{"formula": "Mg2EuAs2", "sg": "No. 164", "case": "biaxial ε∥ = -1.5%, (0001) plane", "xc": "r²SCAN", "N(E) within ~0.2 eV of EF [states/eV per atom]": 0.734, "near-EF spin polarization [%]": 99.91, "largest single-site spin moment (m_max) [Bohr magnetons]": 6.907, "E_strain [meV atom⁻¹]": 4.482, "average in-plane stress (tensile positive) [GPa]": -2.008}
{"formula": "Fe3SnAl2", "sg": "No. 123", "xc": "LDA", "volume [Å³ per atom]": 12.2}